| compound | symmetry | case | functional | remark | result |
|---|---|---|---|---|---|
| wurtzite ZnO | P63mc | Ag on Zn's site next to F on O's site, charge +1, spin 1/2, about Cs symmetry, nucleus: Zn with 4 O at 1.96 to 1.98 Å, 3.53 Å from the atom with the most spin | PBEsol on HSE06 geometries | - | ⁶⁷Zn quadrupolar coupling constant C<sub>Q</sub> 2.97 MHz; site spin magnetisation (Voronoi-cell integration) 0.010 electrons |
| alpha-aluminum oxide | R-3c, rhombohedral | complex formed by aluminum-site gallium and aluminum-site zinc, charge +1, spin 1, about C1 symmetry, nucleus: Zn with 6 O at 1.92 to 2.23 Å, part of the defect, 2.23 Å from the atom with the most spin | HSE06 | HSE06, which gave the structure, may spread the hole too far | ⁶⁷Zn quadrupolar coupling constant C<sub>Q</sub> -15.2 MHz; quadrupolar asymmetry parameter η<sub>Q</sub> 0.61; site spin magnetisation (Voronoi-cell integration) 0.150 electrons; atomic s spin population ρ<sub>s</sub> (PAW sphere) -0.028 electrons; PAW-sphere p spin population of the atom -0.032 electrons; d-projected spin magnetization within the atom's PAW sphere 0.210 electrons |